[MS-PBEl] Cd1 Mg1 S1 Se1 (No. 160), -0.75% biaxial strain in the (0001) plane: theoretical E_gap = 1.61 eV
[HSE06] Al2 As1 Ga2 Sb3 (No. 156): theoretical E_gap = 0.67 eV
[HSE06] Y4AsP2Se (P2/m): theoretical E_gap = 0.00 eV
[HSE06] O4 Sc4 Ti1 (No. 87): theoretical E_gap = 0.00 eV